DFT results

compound; symmetry; theory; result
ScCrV₂O₆; R3; r2SCAN+U; ΔE vs. competing phases 30 meV/atom
Be₂(SO₄)F₂; I-42d; r2SCAN meta-GGA; ΔE vs. competing phases 3 meV/atom
LiSi₄C₂N₃; Cmc2₁; r2SCAN meta-GGA; "ΔE vs. competing phases 100 meV/atom; energy of cohesion 5.80 eV/atom"
cadmium metatantalate (CdTa₂O₆); Cmc2₁; r2SCAN meta-GGA; ΔE vs. competing phases 21 meV/atom
Al4CO4; Cmc21; r2SCAN meta-GGA; "ΔE vs. competing phases -2 meV/atom; energy of cohesion 6.22 eV/atom"
Li₂HfS₃; Immm; rev-vdW-DF2; ΔE vs. competing phases 26 meV/atom
TlIn₃Te₆; Cm; r2SCAN meta-GGA; ΔE vs. competing phases 75 meV/atom
Li2MoNF5; P-1; r2SCAN meta-GGA; ΔE vs. competing phases 27 meV/atom
BaMn₂N₂; I4/mmm; r2SCAN meta-GGA; ΔE vs. competing phases 12 meV/atom
Co₃OF₄; Imm2; r2SCAN+U; ΔE vs. competing phases 34 meV/atom
RbAuBr₃Cl; Pc; r2SCAN+rVV10; ΔE vs. competing phases -5 meV/atom
monoclinic double perovskite Sr₂ScNbO₆; -; r2SCAN meta-GGA; ΔE vs. competing phases -64 meV/atom